Calculated properties

Q: What does AM05 give for RuC₂ in Pmmn, no. 59?
A: The DOS within ~0.4 eV of E_F is 0.562 states/eV per atom.

Q: What does WC give for Ta₈CuAuGa₂ in P422, no. 89 (periodic 1/1 multilayer)?
A: The DOS within ~0.4 eV of E_F is 0.674 states/eV per atom.

Q: What does HSE06 give for ordered HfZrCSe₀.₅S₀.₅ in P3m1, no. 156 (periodic 2/2 multilayer)?
A: The DOS within ~0.4 eV of E_F is 0.161 states/eV per atom.

Task: estimate the PBEsol result for ZrPtCuIn in P42/mmc.
Answer: DOS within ~0.4 eV of E_F 0.422 states/eV per atom

Task: estimate the mBEEF result for ScAlTe₂ in P6̄m2, no. 187 (periodic 2/2 multilayer).
Answer: DOS within ~0.4 eV of E_F 0.493 states/eV per atom

Task: estimate the AM05 result for Ti₄MnCr in Cmmm, no. 65 (periodic 1/1 multilayer).
Answer: DOS within ~0.4 eV of E_F 1.531 states/eV per atom

Q: What does WC give for ordered Zr₀.₅Ti₀.₅Mn₂ in F4̄3m, no. 216?
A: The DOS within ~0.4 eV of E_F is 1.251 states/eV per atom, the spin polarisation in the vicinity of the Fermi level is 20.30 % and the largest atomic spin magnetic moment is 0.672 μB.

Task: estimate the PBEsol result for AsTe in Fm3̄m, no. 225.
Answer: DOS within ~0.4 eV of E_F 0.518 states/eV per atom

Q: What does HSE06 give for HfFeAg₄ in F4̄3m, no. 216?
A: The DOS within ~0.4 eV of E_F is 0.672 states/eV per atom, the spin polarisation in the vicinity of the Fermi level is -34.64 % and the largest atomic spin magnetic moment is 3.364 μB.

Task: estimate the r2SCAN result for SrPt3B in P4mm.
Answer: DOS within ~0.4 eV of E_F 0.341 states/eV per atom

Task: estimate the OFR2 result for Ti₂GaZn₃ in R3̄m, no. 166.
Answer: DOS within ~0.4 eV of E_F 0.551 states/eV per atom, spin polarisation in the vicinity of the Fermi level -22.31 % and largest atomic spin magnetic moment 0.805 μB

Q: What does PBEsol give for Co2PtPdCuSi in P-4m2 (4 + 4 superlattice)?
A: The DOS within ~0.4 eV of E_F is 0.999 states/eV per atom, the spin polarisation in the vicinity of the Fermi level is -60.82 % and the largest atomic spin magnetic moment is 1.913 μB.